First-principles data

With PBEsol, we obtain for Ta₂NbSi (Ama2) (+1% biaxial strain parallel to (010)) a N(E) within ~0.2 eV of E_F of 1.082 states/eV per atom, a strain-induced change in total energy of 2.914 meV/atom and an average of the two in-plane principal stresses (tension taken as positive) of 2.925 GPa.